Simulation summary

BaZrAs2O8 (P-3m1) / PBEsol0 / C33 81.48 GPa / C44 39.91 GPa / Poisson's ratio ν_H in the Hill approximation 0.261 / longitudinal sound velocity v_l (polycrystalline) 5.131 km/s / speed of sound (shear waves, polycrystal) 2.918 km/s / Debye temperature from elastic constants 383.9 K
tetragonal IrAlO4 (No. 109) / HSE06 / C33 503.8 GPa / C44 143.1 GPa / Poisson's ratio ν_H in the Hill approximation 0.284 / longitudinal sound velocity v_l (polycrystalline) 7.400 km/s / speed of sound (shear waves, polycrystal) 4.066 km/s / Debye temperature from elastic constants 634.3 K
trigonal Ti3TaSn2 (No. 164) / PBEsol / C33 246.2 GPa / C44 53.14 GPa / orientationally averaged unscreened plasma frequency 2.544 eV / in-plane Drude plasma frequency 2.299 eV / free-carrier plasma energy in the c direction 2.975 eV / ρ_0λ averaged over transport directions 19.76 10⁻¹⁶ Ω m²
NaLaIn2Cl6 (R3) / PBEsol / C33 14.43 GPa / C44 6.12 GPa / Poisson's ratio ν_H in the Hill approximation 0.362 / longitudinal sound velocity v_l (polycrystalline) 2.588 km/s / speed of sound (shear waves, polycrystal) 1.203 km/s / Debye temperature from elastic constants 128.7 K
BaCuSn3 (I4mm) / PBEsol / C33 90.41 GPa / C44 31.78 GPa / Poisson's ratio ν_H in the Hill approximation 0.300 / longitudinal sound velocity v_l (polycrystalline) 3.550 km/s / speed of sound (shear waves, polycrystal) 1.897 km/s / Debye temperature from elastic constants 213.1 K
FrPbF3 (R3c) / PBEsol / C33 41.12 GPa / C44 14.79 GPa / Poisson's ratio ν_H in the Hill approximation 0.371 / longitudinal sound velocity v_l (polycrystalline) 2.689 km/s / speed of sound (shear waves, polycrystal) 1.217 km/s / Debye temperature from elastic constants 145.1 K
SrLa2AlO (P4/mmm) / HSE06 / C33 103.9 GPa / C44 42.22 GPa / Poisson's ratio ν_H in the Hill approximation 0.225 / longitudinal sound velocity v_l (polycrystalline) 4.742 km/s / speed of sound (shear waves, polycrystal) 2.826 km/s / Debye temperature from elastic constants 314.4 K
Rb2ZnCl4 (I4/mmm) / AM05 / C33 36.71 GPa / C44 6.22 GPa / Poisson's ratio ν_H in the Hill approximation 0.293 / longitudinal sound velocity v_l (polycrystalline) 3.253 km/s / speed of sound (shear waves, polycrystal) 1.761 km/s / Debye temperature from elastic constants 190.9 K
hexagonal Lu2NS (No. 194) / PBEsol / C33 279.3 GPa / C44 116.9 GPa / Poisson's ratio ν_H in the Hill approximation 0.208 / longitudinal sound velocity v_l (polycrystalline) 5.163 km/s / speed of sound (shear waves, polycrystal) 3.134 km/s / Debye temperature from elastic constants 410.8 K
tetragonal BaCaGa (No. 129) / HSE06 / C33 30.62 GPa / C44 7.34 GPa / Poisson's ratio ν_H in the Hill approximation 0.266 / longitudinal sound velocity v_l (polycrystalline) 3.049 km/s / speed of sound (shear waves, polycrystal) 1.722 km/s / Debye temperature from elastic constants 171.4 K
rhombohedral Ag3AuTeSe (No. 146) / PBEsol / C33 165.6 GPa / C44 7.14 GPa / Poisson's ratio ν_H in the Hill approximation 0.405 / longitudinal sound velocity v_l (polycrystalline) 2.914 km/s / speed of sound (shear waves, polycrystal) 1.166 km/s / Debye temperature from elastic constants 138.6 K
tetragonal Na2HOCl (No. 99) / rVV10 / C33 34.55 GPa / C44 12.14 GPa / Poisson's ratio ν_H in the Hill approximation 0.270 / longitudinal sound velocity v_l (polycrystalline) 4.821 km/s / speed of sound (shear waves, polycrystal) 2.707 km/s / Debye temperature from elastic constants 360.3 K
hexagonal Ti3Co2Ni3 (No. 189) / PBEsol / C33 247.2 GPa / C44 71.67 GPa / Poisson's ratio ν_H in the Hill approximation 0.344 / longitudinal sound velocity v_l (polycrystalline) 6.132 km/s / speed of sound (shear waves, polycrystal) 2.990 km/s / Debye temperature from elastic constants 432.5 K
tetragonal PbGe7 (No. 115) / LDA / C33 106.3 GPa / C44 50.37 GPa / Poisson's ratio ν_H in the Hill approximation 0.227 / longitudinal sound velocity v_l (polycrystalline) 4.371 km/s / speed of sound (shear waves, polycrystal) 2.597 km/s / Debye temperature from elastic constants 298.4 K
rhombohedral Nb3W2Mo2 (No. 166) / PBEsol / C33 356.3 GPa / C44 116.8 GPa / Poisson's ratio ν_H in the Hill approximation 0.326 / longitudinal sound velocity v_l (polycrystalline) 5.588 km/s / speed of sound (shear waves, polycrystal) 2.841 km/s / Debye temperature from elastic constants 374.5 K
CsRbH2Br4 (I422) / PBEsol / C33 15.36 GPa / C44 4.85 GPa / Poisson's ratio ν_H in the Hill approximation 0.300 / longitudinal sound velocity v_l (polycrystalline) 2.291 km/s / speed of sound (shear waves, polycrystal) 1.223 km/s / Debye temperature from elastic constants 128.3 K
tetragonal SrCu2SiAs (No. 107) / PBEsol / C33 155.0 GPa / C44 64.73 GPa / orientationally averaged unscreened plasma frequency 4.519 eV / in-plane Drude plasma frequency 4.752 eV / free-carrier plasma energy in the c direction 4.011 eV / ρ_0λ averaged over transport directions 18.41 10⁻¹⁶ Ω m²
trigonal Pt3S2Se4 (No. 164) / HSE06+D3(BJ) (remark: doubtful: it relaxed to a cell whose proportions differ from the given one's by over 8%) / C33 46.24 GPa / C44 59.04 GPa / Poisson's ratio ν_H in the Hill approximation 0.199
tetragonal In3SbSe2 (No. 139) / r2SCAN / C33 126.1 GPa / C44 20.89 GPa / Poisson's ratio ν_H in the Hill approximation 0.304 / longitudinal sound velocity v_l (polycrystalline) 3.675 km/s / speed of sound (shear waves, polycrystal) 1.951 km/s / Debye temperature from elastic constants 218.7 K
rhombohedral FrPtCl6 (No. 166) / PBEsol / C33 27.98 GPa / C44 2.40 GPa / highest Gamma-point phonon wavenumber of the calculated cell 344.5 1/cm / Poisson's ratio ν_H in the Hill approximation 0.399 / longitudinal sound velocity v_l (polycrystalline) 1.904 km/s / speed of sound (shear waves, polycrystal) 0.781 km/s
hexagonal RbKNaAs (No. 186) / LDA / C33 31.02 GPa / C44 10.12 GPa / Poisson's ratio ν_H in the Hill approximation 0.256 / longitudinal sound velocity v_l (polycrystalline) 3.439 km/s / speed of sound (shear waves, polycrystal) 1.970 km/s / Debye temperature from elastic constants 206.6 K
trigonal Ti2SSeTe2 (No. 156) / rVV10 / C33 41.64 GPa / C44 10.79 GPa / Poisson's ratio ν_H in the Hill approximation 0.270
rhombohedral BaCaS2 (No. 166) / PBEsol / C33 89.40 GPa / C44 40.27 GPa / Poisson's ratio ν_H in the Hill approximation 0.254 / longitudinal sound velocity v_l (polycrystalline) 5.013 km/s / speed of sound (shear waves, polycrystal) 2.878 km/s / Debye temperature from elastic constants 317.8 K
trigonal ReWSe3Te (No. 156) / rVV10 / C33 54.00 GPa / C44 13.27 GPa / Poisson's ratio ν_H in the Hill approximation 0.254
trigonal CaMg2P2 (No. 164) / PBEsol / C33 99.11 GPa / C44 48.76 GPa / highest Gamma-point phonon wavenumber of the calculated cell 327.6 1/cm / Poisson's ratio ν_H in the Hill approximation 0.209 / longitudinal sound velocity v_l (polycrystalline) 7.072 km/s / speed of sound (shear waves, polycrystal) 4.290 km/s
Mo4AlC2As (P-6m2) / PBEsol / C33 365.3 GPa / C44 63.07 GPa / Poisson's ratio ν_H in the Hill approximation 0.325 / longitudinal sound velocity v_l (polycrystalline) 6.301 km/s / speed of sound (shear waves, polycrystal) 3.210 km/s / Debye temperature from elastic constants 454.1 K
tetragonal Sr2IrAuC (No. 123) / PBEsol / C33 382.3 GPa / C44 17.26 GPa / orientationally averaged unscreened plasma frequency 4.478 eV / in-plane Drude plasma frequency 2.446 eV / free-carrier plasma energy in the c direction 6.942 eV / ρ_0λ averaged over transport directions 18.10 10⁻¹⁶ Ω m²
tetragonal Zr2VAuN (No. 123) / PBEsol / C33 394.0 GPa / C44 73.42 GPa / Poisson's ratio ν_H in the Hill approximation 0.311 / longitudinal sound velocity v_l (polycrystalline) 5.613 km/s / speed of sound (shear waves, polycrystal) 2.938 km/s / Debye temperature from elastic constants 392.9 K
tetragonal ZnGa6SnN8 (No. 111) / PBEsol / C33 238.3 GPa / C44 131.4 GPa / Poisson's ratio ν_H in the Hill approximation 0.278 / longitudinal sound velocity v_l (polycrystalline) 6.917 km/s / speed of sound (shear waves, polycrystal) 3.836 km/s / Debye temperature from elastic constants 557.3 K
hexagonal MgCuP (No. 189) / PBEsol / C33 197.9 GPa / C44 41.03 GPa / Poisson's ratio ν_H in the Hill approximation 0.282 / longitudinal sound velocity v_l (polycrystalline) 6.195 km/s / speed of sound (shear waves, polycrystal) 3.416 km/s / Debye temperature from elastic constants 466.2 K
Hf2Ti3Pt (R-3m) / HSE06 / C33 239.2 GPa / C44 82.53 GPa / Poisson's ratio ν_H in the Hill approximation 0.297 / longitudinal sound velocity v_l (polycrystalline) 4.734 km/s / speed of sound (shear waves, polycrystal) 2.542 km/s / Debye temperature from elastic constants 320.5 K
hexagonal Hf4AsN2S (No. 187) / PBEsol / C33 335.6 GPa / C44 153.3 GPa / Poisson's ratio ν_H in the Hill approximation 0.265 / longitudinal sound velocity v_l (polycrystalline) 5.299 km/s / speed of sound (shear waves, polycrystal) 2.997 km/s / Debye temperature from elastic constants 407.5 K